DFT results

With r²SCAN, we obtain for Li₂PtGa (space group F4̄3m) a ΔE_f of -0.69 eV atom⁻¹.
Calculations on Cs₃NiO₂(SeO₃) (space group P1̄) with r2SCAN+U yield a ΔE_f of -1.46 eV atom⁻¹.
Calculations on TiNiBe (space group Cmcm) with r²SCAN yield a ΔE_f of -0.38 eV atom⁻¹.
Calculations on β-InSe (space group P6₃/mmc) with vdW-DF3-opt2 yield a ΔE_f of -0.48 eV atom⁻¹. In the lab, InSe (phase not stated) shows a formation enthalpy of -28 kcal/mol (298 K).